{"formula": "WTaS4", "sg": "No. 187", "xc": "SCAN", "density of states within about 0.4 eV of the Fermi level [states/eV per atom]": 0.324}
{"formula": "ordered Ta0.5Nb1.5VN3", "sg": "No. 189", "xc": "MS2", "density of states within about 0.4 eV of the Fermi level [states/eV per atom]": 0.119}
{"formula": "Si3GeSn2", "sg": "P3m1", "case": "neutral Sn-on-Ge antisite, 24-atom cell", "xc": "PBE", "density of states within about 0.4 eV of the Fermi level [states/eV per atom]": 0.046}
{"formula": "tungsten monoboride", "sg": "No. 15", "xc": "r2SCAN+rVV10", "density of states within about 0.4 eV of the Fermi level [states/eV per atom]": 0.287}